DFT results

ωB97M-V//ωB97X-D3(BJ) predicts that gaseous CH2F2 (name: difluoromethane) has a change in cation energy upon geometry optimization from the neutral structure of -0.56 eV. ωB97M-V//ωB97X-D3(BJ) predicts that gaseous Mo(NMe2) (name: (dimethylamido)molybdenum) has a change in cation energy upon geometry optimization from the neutral structure of -0.08 eV and an anion relaxation energy (E_relaxed − E_neutral geometry) of -0.04 eV. ωB97M-V//ωB97X-D3(BJ) gives gaseous Sn(NEtMe)4 (name: tetrakis(ethylmethylamido)tin) a change in cation energy upon geometry optimization from the neutral structure of -0.62 eV. ωB97M-V//ωB97X-D3(BJ) predicts that gaseous CMe2 (name: dimethylcarbon) (remark: a ground state's spin is unsure) has a change in cation energy upon geometry optimization from the neutral structure of -0.74 eV. ωB97M-V//ωB97X-D3(BJ) predicts that gaseous SnF4(C2H4) (name: (ethylene)tetrafluorotin) has an energy change on geometry relaxation after vertical ionization of the neutral (cation breaks into loosely associated fragments) of -1.57 eV and an anion relaxation energy (E_relaxed − E_neutral geometry) of -1.15 eV. ωB97M-V//ωB97X-D3(BJ) predicts that gaseous HfCp(OMe)3 (name: (cyclopentadienyl)trimethoxohafnium) has a change in cation energy upon geometry optimization from the neutral structure of -0.71 eV. ωB97M-V//ωB97X-D3(BJ) gives gaseous PdO(OH) (name: hydroxooxopalladium) (remark: spin-contaminated) a change in cation energy upon geometry optimization from the neutral structure of -0.07 eV. ωB97M-V//ωB97X-D3(BJ) predicts that gaseous Mo(NtBu)Cl2 (name: (tert-butylimido)dichloromolybdenum) has a change in cation energy upon geometry optimization from the neutral structure of -0.34 eV.